ReCl5 (P21/c): theory against experiment

Formation energy
- calculated, r²SCAN+rVV10: -0.857 eV/atom
- measured: -89 kcal/mol, or -0.643 eV/atom (formation enthalpy, single crystal, 298 K)

Density
- calculated, r²SCAN+rVV10: 4.13 g/cm³
- measured: 3.9 g/cm³ (monoclinic)